Simulation summary

formula, space group, case, theory, ionization potential (IP) [eV]
ZnCoF6, R-3, "(0001) surface, ending in half a plane of Zn over 3 F, from the bulk band edges", r²SCAN+U, 10.47
MgRh2SnO6 (magnesium rhodium tin oxide), "R3, No. 146", "(10-11) facet, top layer half a layer of O, then Mg, O and O, from the bulk band edges", r2SCAN meta-GGA, 4.86